Computed values

Crystal, Space group, Method, Result
triclinic CoH4C6O3, "P-1, no. 2", r2SCAN+rVV10, Co 3d electron count per atom (filled states) 7.7; VBM-referenced center of mass of the occupied Co 3d partial DOS -2.20 eV; H 1s electron count per atom (filled states) 0.6; VBM-referenced center of mass of the occupied H 1s partial DOS -6.02 eV; C 2p electron count per atom (filled states) 2.6; VBM-referenced center of mass of the occupied C 2p partial DOS -5.50 eV
BaMgTaN3, Cmcm, r²SCAN, Ba 5p electron count per atom (filled states) 5.9; VBM-referenced center of mass of the occupied Ba 5p partial DOS -12.30 eV; Ta 5d electron count per atom (filled states) 2.8; VBM-referenced center of mass of the occupied Ta 5d partial DOS -3.30 eV; N 2p electron count per atom (filled states) 4.5; VBM-referenced center of mass of the occupied N 2p partial DOS -2.27 eV
tetragonal Ta3FeRu2, "P4/mmm, no. 123", r²SCAN, Ta 5d electron count per atom (filled states) 3.9; occupied Ta 5d band centre relative to E_F -3.35 eV; Fe 3d electron count per atom (filled states) 6.8; occupied Fe 3d band centre relative to E_F -2.42 eV; Ru 4d electron count per atom (filled states) 7.3; occupied Ru 4d band centre relative to E_F -3.71 eV
monoclinic K2Zn3SnP4, "Cm, no. 8", r²SCAN, K 3p electron count per atom (filled states) 6.0; VBM-referenced center of mass of the occupied K 3p partial DOS -14.63 eV; Zn 3d electron count per atom (filled states) 10; VBM-referenced center of mass of the occupied Zn 3d partial DOS -7.07 eV; Sn 5s electron count per atom (filled states) 1.3; VBM-referenced center of mass of the occupied Sn 5s partial DOS -8.60 eV
tetragonal RbCd2GaO4, "I-42m, no. 121", r²SCAN, Rb 4p electron count per atom (filled states) 5.9; VBM-referenced center of mass of the occupied Rb 4p partial DOS -8.82 eV; Cd 4d electron count per atom (filled states) 9.9; VBM-referenced center of mass of the occupied Cd 4d partial DOS -6.62 eV; Ga 4s electron count per atom (filled states) 0.5; VBM-referenced center of mass of the occupied Ga 4s partial DOS -4.61 eV
monoclinic Ag5Zn5Ga2, "C2/m, no. 12", r²SCAN, Ag 4d electron count per atom (filled states) 9.8; occupied Ag 4d band centre relative to E_F -5.52 eV; Zn 3d electron count per atom (filled states) 10; occupied Zn 3d band centre relative to E_F -7.96 eV; Ga 4s electron count per atom (filled states) 1.6; occupied Ga 4s band centre relative to E_F -6.66 eV
orthorhombic ZrTiCuZn, "Pma2, no. 28", r²SCAN, Zn 3d electron count per atom (filled states) 9.9; occupied Zn 3d band centre relative to E_F -7.32 eV
RbKSn2As2, P3m1, r2SCAN+rVV10, Sn 5p electron count per atom (filled states) 2.5; VBM-referenced center of mass of the occupied Sn 5p partial DOS -2.76 eV; As 4s electron count per atom (filled states) 1.7; VBM-referenced center of mass of the occupied As 4s partial DOS -10.57 eV; As 4p electron count per atom (filled states) 3.8; VBM-referenced center of mass of the occupied As 4p partial DOS -2.58 eV
tetragonal Zr4RhCu, "P4/mmm, no. 123", r²SCAN, Zr 4d electron count per atom (filled states) 3.1; occupied Zr 4d band centre relative to E_F -1.70 eV; Rh 4d electron count per atom (filled states) 8.3; occupied Rh 4d band centre relative to E_F -3.06 eV; Cu 3d electron count per atom (filled states) 9.7; occupied Cu 3d band centre relative to E_F -3.30 eV
orthorhombic La3NiPt2, "Pnma, no. 62", r²SCAN, Pt 5d electron count per atom (filled states) 8.9; occupied Pt 5d band centre relative to E_F -3.62 eV
monoclinic ordered Hf1.5Zr0.5N, "C2/m, no. 12", r²SCAN, Hf 5d electron count per atom (filled states) 2.7; occupied Hf 5d band centre relative to E_F -2.21 eV; Zr 4d electron count per atom (filled states) 2.8; occupied Zr 4d band centre relative to E_F -2.02 eV; N 2p electron count per atom (filled states) 4.1; occupied N 2p band centre relative to E_F -5.17 eV
monoclinic La4Au5Zn3, "Pm, no. 6", r²SCAN, La 5d electron count per atom (filled states) 2.4; occupied La 5d band centre relative to E_F -2.40 eV; La 4f electron count per atom (filled states) 0.2; occupied La 4f band centre relative to E_F -1.89 eV; Au 5d electron count per atom (filled states) 9.6; occupied Au 5d band centre relative to E_F -4.86 eV
trigonal BaAg3Sb2, "P-3m1, no. 164", r2SCAN+rVV10, Sb 5p electron count per atom (filled states) 4.3; occupied Sb 5p band centre relative to E_F -2.29 eV
tetragonal RbRh2BiSb, "I4mm, no. 107", r2SCAN+rVV10, Bi 6p electron count per atom (filled states) 3.4; occupied Bi 6p band centre relative to E_F -3.35 eV; Sb 5s electron count per atom (filled states) 1.6; occupied Sb 5s band centre relative to E_F -10.05 eV; Sb 5p electron count per atom (filled states) 3.5; occupied Sb 5p band centre relative to E_F -3.58 eV
BaLaSi, Pnma, r²SCAN, Ba 5p electron count per atom (filled states) 5.9; occupied Ba 5p band centre relative to E_F -14.24 eV; La 5d electron count per atom (filled states) 2.5; occupied La 5d band centre relative to E_F -1.85 eV; La 4f electron count per atom (filled states) 0.1; occupied La 4f band centre relative to E_F -1.38 eV
tetragonal V2MoO6, "P4_2/mnm, no. 136", r2SCAN+U, V 3d electron count per atom (filled states) 2.9; occupied V 3d band centre relative to E_F -3.48 eV; Mo 4d electron count per atom (filled states) 3.5; occupied Mo 4d band centre relative to E_F -4.76 eV; O 2p electron count per atom (filled states) 4.9; occupied O 2p band centre relative to E_F -4.51 eV
La12Ni6Si, Im-3, r²SCAN, La 5d electron count per atom (filled states) 2.3; occupied La 5d band centre relative to E_F -1.68 eV; La 4f electron count per atom (filled states) 0.2; occupied La 4f band centre relative to E_F -1.47 eV; Ni 3d electron count per atom (filled states) 8.8; occupied Ni 3d band centre relative to E_F -2.14 eV
rhombohedral NaSr3NbO6, "R-3c, no. 167", r²SCAN, Nb 4d electron count per atom (filled states) 2.6; VBM-referenced center of mass of the occupied Nb 4d partial DOS -3.05 eV; O 2p electron count per atom (filled states) 5.2; VBM-referenced center of mass of the occupied O 2p partial DOS -1.44 eV
Ba4SnBi, I41/amd, r²SCAN, Ba 5p electron count per atom (filled states) 6.0; occupied Ba 5p band centre relative to E_F -14.77 eV; Sn 5s electron count per atom (filled states) 1.7; occupied Sn 5s band centre relative to E_F -6.66 eV; Sn 5p electron count per atom (filled states) 4.4; occupied Sn 5p band centre relative to E_F -1.25 eV
triclinic C9H11Br2NO2, "P-1, no. 2", r2SCAN+rVV10, C 2p electron count per atom (filled states) 2.6; VBM-referenced center of mass of the occupied C 2p partial DOS -5.14 eV; H 1s electron count per atom (filled states) 0.6; VBM-referenced center of mass of the occupied H 1s partial DOS -5.23 eV; O 2p electron count per atom (filled states) 4.6; VBM-referenced center of mass of the occupied O 2p partial DOS -4.08 eV
monoclinic Cs2NpO2F4, "C2/m, no. 12", r2SCAN+U, Cs 5p electron count per atom (filled states) 5.9; VBM-referenced center of mass of the occupied Cs 5p partial DOS -5.91 eV; Np 6d electron count per atom (filled states) 1.5; VBM-referenced center of mass of the occupied Np 6d partial DOS -3.42 eV; Np 5f electron count per atom (filled states) 3.7; VBM-referenced center of mass of the occupied Np 5f partial DOS -1.47 eV
tetragonal Sc5Pt4In, "P4/mmm, no. 123", r²SCAN, Sc 3d electron count per atom (filled states) 1.8; occupied Sc 3d band centre relative to E_F -2.85 eV; Pt 5d electron count per atom (filled states) 9.0; occupied Pt 5d band centre relative to E_F -3.84 eV; In 5s electron count per atom (filled states) 1.2; occupied In 5s band centre relative to E_F -5.94 eV
Ca2CuUS5, Cmc21, r²SCAN, Cu 3d electron count per atom (filled states) 9.7; VBM-referenced center of mass of the occupied Cu 3d partial DOS -1.80 eV; U 6d electron count per atom (filled states) 2.7; U 5f electron count per atom (filled states) 2.8; VBM-referenced center of mass of the occupied U 5f partial DOS -1.23 eV; S 3p electron count per atom (filled states) 4.8
monoclinic ordered Rb0.5Na0.5PuI4, "P2/m, no. 10", r2SCAN+U, Rb 4p electron count per atom (filled states) 6.0; VBM-referenced center of mass of the occupied Rb 4p partial DOS -9.90 eV; Pu 6d electron count per atom (filled states) 1.9; Pu 5f electron count per atom (filled states) 5.3; VBM-referenced center of mass of the occupied Pu 5f partial DOS -0.98 eV; I 5p electron count per atom (filled states) 5.3